Within HSE06 hybrid DFT, a (110)-oriented YScCu2 surface [#123] (t_film = 7.0 Å) is found to have a WF of 3.25 eV.
A (110) film of CaSc4Pd5 (about 9 Å thick (on the ordered crystal's own axes)) was studied in HSE12s, where its WF equals 3.39 eV.
The (111) surface of K2VBr6 [Fm-3m] (5.9 Å film) was studied in r2SCAN+SOC (remark: doubtful: the run may have ended in a false, metastable or unconverged electronic or spin state), where its WF equals 6.02 eV.
Within HISS, a (110)-oriented Hf3GaN surface [#63] (t_film = 9.5 Å) is found to have a WF of 3.51 eV.
a (100)-oriented PtPd3 surface [#139] (t_film = 3.9 Å) was studied in r2SCAN+SOC, where its WF equals 5.11 eV.
a (100)-oriented CaPd2Sn surface [#33] (t_film = 7.5 Å) was studied in DFT (PBEsol), where its WF equals 3.39 eV.
a (110)-oriented MnFe2Ga surface [#225] (t_film = 7.9 Å) was studied in DFT (PBEsol) (remark: not the ground state), where its WF equals 4.79 eV.
Within DFT (PBEsol), a (10-10)-oriented slab of MgScCu2 (around 11 Å in thickness, indices relative to the ordered structure's axes, outermost Cu exchanged for Au) is found to have a WF of 4.05 eV.
a (11-20)-oriented Ni2AgCuAl6 surface [#156] (t_film = 8.2 Å) was studied in vdW-DF-cx, where its WF equals 4.67 eV.
Within DFT (PBEsol), a (001)-oriented slab of Ag4Cu5 (approx. thickness: 12 Å, orientation: {531} (parent cubic basis), substitution: Al for outermost Ag) is found to have a WF of 4.36 eV.
Within r2SCAN meta-GGA, a (001)-oriented slab of Fe2AgS3 (~11 Å thick, outermost S replaced by Te) (remark: doubtful) is found to have a WF of 5.09 eV.
a (100)-oriented CaCuAl surface [#139] (t_film = 4.3 Å) was studied in optB86b-vdW, where its WF equals 3.24 eV.
Within DFT (PBEsol), a (10-10)-oriented NiCuSn2 surface [#164] (t_film = 13.9 Å) is found to have a WF of 4.37 eV.
Within HSE06 hybrid DFT, a (11-20)-oriented TiNbNi2Zn2 surface [#164] (t_film = 8.5 Å) is found to have a WF of 4.74 eV.
A (11-20) film of CaLa2P (about 8 Å thick (on the ordered crystal's own axes), with Sr for the outermost Ca) was studied in HSE06 hybrid DFT, where its WF equals 2.68 eV.
A (10-11)-oriented slab of Y2C (approximately 9 Å thick) was studied in DFT-LDA, where its WF equals 2.90 eV.